Calculated properties

Calculations on BaPdAg2Ga4 (10-10) (R-3m) (5.1 Å film) with DFT (r2SCAN) (remark: doubtful) yield a density of states within about 0.2 eV of the Fermi energy of 0.435 states/eV per atom.

With hybrid DFT (HSE06), we obtain for Br substituting for S (site 6 of 8) in HfSn2PtS8 (P3m1) (1 in 24) a calculated HOMO-LUMO gap of 0.000 eV.

Calculations on a bismuth-on-silicon substitution in orthorhombic SiSe2 (1 in 16) with r²SCAN+D3(BJ) yield a mean dopant-site bond length (CN = 4) of 2.813 Å and a per-atom volume change ΔV/V0 of 2.489 %.

With DFT (r2SCAN), we obtain for a neutral vacant zinc site (site 1 of 2) in SrAg6Zn6 (C2/m) (26-atom cell, from the pure elements) an energy of formation of 0.82 eV.